Simulation summary

ωB97X-D3(BJ) gives the IrCl(CO)3·(CH3)3CNH2 adduct preceding gas-phase protolysis to Ir((CH3)3CNH)(CO)3 and HCl (multiplicity: singlet) an iridium–chlorine distance for the bond that the reaction cleaves of 2.39 Å, an Ir–Cl Mayer BO (bond cleaved in the reaction) of 0.68, a hydrogen–nitrogen distance for the bond that the reaction cleaves of 1.02 Å, a H–N Mayer BO (bond cleaved in the reaction) of 0.96, a r(Ir–N) for the bond made in the reaction of 2.35 Å and an Ir–N Mayer BO (bond made in the reaction) of 0.18.